B2GP-PLYP-D3(BJ)//ωB97X-D3(BJ) predicts that the gas-phase dissociation Ir(iPr-amd)(CO)2 → Ir(CO)2 + iPr-amd (iPr-amd: N,N'-diisopropylacetamidinato) (remark: not checked against measurements) has a BDE at 0 K of 4.89 eV. transition-state theory on ωB97M-V//r2SCAN+rVV10 predicts that the reaction O-H* + HfCl4 → O-HfCl3* + HCl at a full inhibitor layer of aniline (bound by aniline → C6H6N* + H*; 1.4 per nm²), less one molecule per cell, on dehydrated a-SiO₂ (1.4 free OH nm⁻², strained and exposed Si) (10 Pa gas pressure, 1.45 nm² cell) (remark: not checked against measurements; one patch of a glass that a learned potential made; the slab has a lower form; with estimated vibrations) has a log10 k_fwd (k_fwd in s⁻¹, adsorbed reactant) at 250 °C of -0.1.